Al1 Ga1 In1 O6 Sc1 (Cm, No. 8) by r2SCAN meta-GGA (remark: doubtful: it includes the strain energy of another functional's geometry) => energy of mixing from InGaAl2O6 and InGaSc2O6 in the Cm structure 82.54 meV/atom